hexagonal Ba2 Bi1 Li2 Sb1(11-20) (P-6m2), film 4.9 angstroms in thickness
functional: HSE06
calculated band gap: 1.06 eV

orthorhombic Hf2 N1 Zr1(100) (Cmmm), film 9.6 angstroms in thickness
functional: HSE06
calculated band gap: 0.00 eV